First-principles data

YAgTiS4 (Imma), on the lattice of YAgHfS4
functional: GW (G0W0 from r2SCAN)
theoretical band gap: 1.17 eV

In2Ga3AsSb4 (Imm2)
functional: PBEsol0+SOC
theoretical band gap: 0.53 eV

Sn5Ge4Si3 (P3m1)
functional: SCAN+rVV10
theoretical band gap: 0.00 eV

SnSTe (P63mc), -1% uniaxial strain along [1-100]
functional: HSE03+SOC
theoretical band gap: 0.00 eV

Na4H4TeS3 (Cm)
functional: DFT-LDA
theoretical band gap: 0.58 eV

Cr5Al (P4/mmm)
functional: r2SCAN meta-GGA
remark: doubtful
theoretical band gap: 0.00 eV

AgAuCuPSe4 (I-4)
functional: HSE06 hybrid DFT
theoretical band gap: 1.02 eV

W2VC2Si (Amm2)
functional: r2SCAN meta-GGA
theoretical band gap: 0.00 eV

AgPF4 (P4/mmm)
functional: HSE06 hybrid DFT
theoretical band gap: 2.86 eV

La4Zn4AsP3 (Imm2)
functional: HSE06 hybrid DFT
theoretical band gap: 0.00 eV

PdNiSi2 (Pmn21)
functional: r2SCAN meta-GGA
theoretical band gap: 0.00 eV

zinc-blende beryllium oxide, +1.5% biaxial strain in the (001) plane
functional: WC
theoretical band gap: 6.44 eV
observed: unstrained BeO (wurtzite, P63mc): band gap 10.5 eV (approximate value)